Computed values

RPBE at r2SCAN's lattice predicts that N on O's site in HfSiO4 (I41/amd) (charge 0, Cs symmetry, atom: the defect's N, with 1 Si and 2 Hf as neighbours) has an ωE (stiffest axis, all other atoms clamped) of 902 1/cm.
scalar-relativistic MP2 gives an isolated pair of neutral Cr and Zn atoms (lowest electronic state found, head-on collision, by centre-of-mass energy) (remark: not checked against measurements; less sure, as one determinant describes the pair poorly) a closest-approach distance at 30 eV of 1.258 Å.
PBE0-D3(BJ)/SMD//B3LYP-D4 gives the aqueous oxidation of the Si-Si bond of SiH2(OH)-Si(SiH3)2GeH3 (a cluster model of SiGe) by HO2⁻ (3 extra explicit H2O, [etchant] = 1 M, multistep oxidation pathway) (remark: this method missed its lab check) a Gibbs energy change ΔG for forming the prereaction complex from the separated reactants at 25 °C of -11.3 kJ mol⁻¹, a ΔG of TS1 for Si-O bond formation at 25 °C with respect to the separate reactants of 22.9 kJ mol⁻¹, a ΔG of the adduct intermediate with respect to the separate reactants at 25 °C of 5.8 kJ mol⁻¹, a relative Gibbs energy of TS2 at 25 °C (forming Si-O, breaking Si-Si and O-O, transferring H, separated reactants = 0) of 2.5 kJ mol⁻¹ and a free energy of the product complex with respect to the isolated reactants at 25 °C of -489.3 kJ mol⁻¹.
r2SCAN + transition-state theory with a kT/h prefactor gives a Si dangling bond (backed by two Si and one Ge, a centre of the Pb family) near the interface of SiO2 on Si0.75Ge0.25(001) with the in-plane lattice parameter of the Si0.75Ge0.25 fixed to that of Si (0.9 Å into the Si0.75Ge0.25 from interface 1, total charge +1, reaction: Si-H + H on an anion → bare Si + H2) (remark: one path at one site in one model; the reactants have a lower arrangement; a lower spin state wasn't relaxed; the same calculation in HSE06 missed its lab check) a log10(k_forward [s⁻¹]), ZPE included, at 125 °C of 7.7 and a log10(k_forward [s⁻¹]), ZPE included, at 400 °C of 10.1.
rev-vdW-DF2 predicts that the step in which adsorbed RuF2 and adsorbed H react to give adsorbed RuF and adsorbed HF on Ru(0001) (remark: a lower path, on which other bonds change too, may exist) has a dTS(Ru-F), breaking bond of 2.21 Å, a TS F···H distance (bond formation) of 1.33 Å, a magnitude of the TS imaginary frequency with the slab atoms held fixed of 1123 1/cm, a q_ads(TS), net Bader charge of -0.37 e and a zero-point vibrational energy correction to the forward reaction barrier of -0.10 eV.
rev-vdW-DF2 predicts that the reaction of adsorbed MoNI2 with adsorbed H to produce adsorbed MoNI and HI on the Mo/N-terminated (001) surface of β-Mo2N (remark: this method puts whole depositions too far uphill) has a reaction energy with each species adsorbed separately of 1.79 eV.
harmonic transition-state theory on r2SCAN+rVV10//rev-vdW-DF2 gives the reaction Mo(CH2CHCH2)Cp(CO)2* → Mo(CH2CHCH2)Cp(CO)* + CO* on Mo(110) precovered with 1.7 CH2CHCH2 per nm² (1.75 nm² cell) (remark: the same calculation in rev-vdW-DF2 missed its lab check on clean surfaces' barriers; may be too fast, as any rise to the separated fragments isn't counted) a common logarithm of the reaction probability per surface collision from the gas phase at 300 °C, layer blocking not included of 0.0.
a collision-limit estimate on ωB97M-V//PBE0-D3(BJ) predicts that the gas-phase reaction [Zr(vinyl)4]2 → 2 Zr(vinyl)4 (remark: not checked against measurements; at the collision or kT/h limit) has a log₁₀ of the upper-bound high-pressure-limit rate coefficient in s⁻¹ at 200 °C of 13.0.